Simulation summary

compound  space group  system  method  remark  result
hydroxylated monoclinic HfO2(-111), with 2.3 terminal OH and 2.3 bridging OH per nm²  -  reaction O-H* + O-Hf(NMe2)3* → (O)2Hf(NMe2)2* + HNMe2 (later ligand exchange; following O-H* + Hf(NMe2)4 → O-Hf(NMe2)3* + HNMe2; the grafted Hf is bonded to two O of the surface), 1.31 nm² cell  ωB97M-V//r2SCAN+rVV10  r2SCAN+rVV10 missed its lab check on barriers  ΔE‡ 1.50 eV; backward barrier from the adsorbed products 0.79 eV; max(Ej − Ei) over all states i and later states j of the reaction path, including the desorbed state 1.97 eV
[InF2(H2O)4]⁺(aq) = [InF2(OH)(H2O)3](aq) + H⁺(aq)  -  -  PBE0-D3(BJ)/SMD//B3LYP-D4 with no outer waters and a literature proton hydration energy  the same calculation in ωB97M-V/SMD missed its lab check; the method's mean absolute error on like measurements is 4.1 log units; a structure keeps a stray imaginary mode  pK_a at 25 °C 5.2
Si–Si cleavage through HF-assisted water attack on SiH2(SiH3)-SiH3 (a molecular model of silicon) in aqueous solution  -  3 further explicit waters, etchant at 1 mol/L, direct path with no adduct  ωB97M-V/SMD//B3LYP-D4  this method missed its lab check  electronic energy change on forming the reactant complex from the isolated reactants -20.8 kJ mol⁻¹; electronic energy of the transition state relative to the separated reactants (Si-O forms, Si-Si breaks and 4 H transfers) 96.2 kJ/mol; electronic energy of the post-reaction complex with respect to the separated reactants -80.8 kJ mol⁻¹
bare cubic TaN(100), distorted  -  N atom (bonded to 2 C and Si, and to Ta of the surface) of intact adsorbed SiMe3(NMe2), coverage 0.65 per nm²  r2SCAN+rVV10  the thin slab distorts; the surface is metastable, as it has a lower form; at best metastable, as a reacted form is lower  bond distance R(N–C) 1.49 Å; bond distance R(N–Si) 1.82 Å; N–Ta bond length to the surface 2.46 Å; perpendicular height above the outermost heavy atom of the adsorbate-free substrate 1.8 Å
gaseous Ta(NtBu)F2  -  name: (tert-butylimido)difluorotantalum  PBE0-D3(BJ)//ωB97X-D3(BJ)  not checked against measurements  vertical ionization energy 8.38 eV; adiabatic ionization energy 7.82 eV; vertical EA 1.27 eV; adiabatic electron affinity 1.30 eV; VDE of the anion 1.38 eV
ZrSiO4  I41/amd  interstitial H, in its lowest form at each charge  DD-r2SCAN  not checked against measurements  relaxation volume ΔV_rel of the -1 charge state, Fermi energy at the valence band edge 2.7 Å³; relaxation volume for q = -1, EF at the CBM -1.6 Å³; slope of defect formation energy vs. (001) biaxial tensile strain, charge state -1, Fermi level at VBM 27 meV/%; lowest slope of formation energy vs. tensile strain among defect orientations, uniaxial stress along [100], charge -1, Fermi level at the valence band maximum -10 meV/%; maximum strain derivative of the defect formation energy over orientations, uniaxial tension along [100], charge state -1, Fermi level at the VBM 36 meV/%
wurtzite-structure AlN with 6.25% cation-site occupancy by zirconium and 2.08% charge-compensating metal-site vacancies  -  (0001) film at -1% biaxial strain, one quasi-random Al44Zr3N48 cell  DFT (LDA)  not checked against measurements  ε⊥^S (static, E ⊥ c) 8.57; κ33 (static, fixed strain) 12.19
bare Ir(111)  -  surface Ir atom (bonded to H and 9 Ir; level with the adsorbate-free surface's top heavy atom; one of 3 alike) beside the adsorbed product of the step SiHMe3 → SiMe3* + H*, coverage 0.98 per nm²  r2SCAN on r2SCAN+rVV10 geometries  the product may have lower forms  Bader charge on Ir in the ground state -0.02 e; Bader charge of Ir with the core hole (hole charge included) -0.17 e
gaseous Ti(NCO)(OMe)3⁻  -  doublet, anion of: (isocyanato)trimethoxotitanium  ωB97X-D3(BJ)  -  E_ZPE 3.694 eV
aqueous-phase complex formation equilibrium [Au(H2O)4]³⁺ + C6H4N3⁻ ⇄ [Au(C6H5N3)(OH)(H2O)2]²⁺ + H2O  -  ligand, in any protonation state: benzotriazole  PBE0-D3(BJ)/SMD//B3LYP-D4 with 12 explicit outer waters  the same calculation in ωB97M-V/SMD missed its lab check; the method's mean absolute error on like measurements is 2.2 log units  binding constant expressed as log10 K at 25 °C 18.6
product complex of the gas-phase ligand exchange TiCpCl3 + AlH3 → TiHCpCl2 + AlH2Cl  -  singlet  PW6B95-D3(BJ)//ωB97X-D3(BJ)  not checked against measurements  H(298 K) − ΣH(free reactants, 298 K) -137.2 kJ mol⁻¹
reaction Mo(PhEt)* → Mo(cyclo[C(CHCH3)CHCHCHCHCH])* + H* on Mo(111)  -  PhEt: ethylbenzene  optB88-vdW//rev-vdW-DF2  the same calculation in rev-vdW-DF2 missed its lab check  activation energy from the adsorbed reactant 0.59 eV
amorphous multicomponent oxide with In, Ga and Zn cations in a mole ratio of 3:2:1  -  In atom (neighbours O at 2.09, 2.10, 2.13, 2.15, 2.42 and 2.51 Å; nearest metal Ga at 3.09 Å; 2.32 Å from the defect) at an O vacancy (charge +1; the missing O was bonded to 2 In and 2 Ga; nearest metals In at 2.1 Å, Ga at 2.3 Å, In at 2.3 Å, Ga at 2.4 Å and In at 3.0 Å)  LAK on r2SCAN geometries  a learned potential made the glass; it may ionize in a larger cell; this form is never the stable one in HSE06  integrated s spin density within the atom's PAW sphere 0.004 electrons; np↑ − np↓ within the atomic PAW sphere -0.001 electrons; d component of the site-projected spin magnetisation (PAW sphere) 0.000 electrons
gas-phase reaction Ni(CO)3(SMe2) → Ni(CO)3 + Me2S  -  -  a collision-limit estimate on CCSD(T)//PBE0-D3(BJ)  not checked against measurements  log10 of an upper bound on the high-pressure rate constant in s⁻¹ at 200 °C 7.7; log10 of an upper bound on the high-pressure rate constant in s⁻¹ at 300 °C 9.5; log10 of an upper bound on the high-pressure rate constant in s⁻¹ at 400 °C 10.8
beta-Ga2O3  C2/m  technetium at the gallium position, on the Ga site with 6 O neighbours at a mean 2.00 Å, net spin 2 μB at charge +2 and 3 μB at charge +1  DFT-r2SCAN  such energies were too low in their lab check  vertical emission energy for recombination of a conduction band electron with the defect in charge state +2 1.85 eV
amorphous In-Ga-Zn oxide (In:Ga:Zn = 2:1:3)  -  Ga atom (bonded to 5 O; to 4 O without the defect; 3.25 Å from the defect) at interstitial H (charge +1; as a hydroxyl; nearest metals Zn at 2.5 Å, Zn at 2.5 Å, In at 2.7 Å, Zn at 2.7 Å and In at 3.0 Å)  HSE06 on r2SCAN geometries  such values missed their lab check; a learned potential made the glass; the sign means little, as η is near 1  ⁷¹Ga QCC (C_Q) 12.8 MHz